gaseous SiMe3(acac)⁻ (doublet, anion of: (acetylacetonato)trimethylsilane) was studied in ωB97X-D3(BJ), where its Hirshfeld spin population on the acetylacetonato ligand equals 0.96.